N12 run on MgAu2SiS4 (I-42m) finished: mean atomic volume = 21 Å3/atom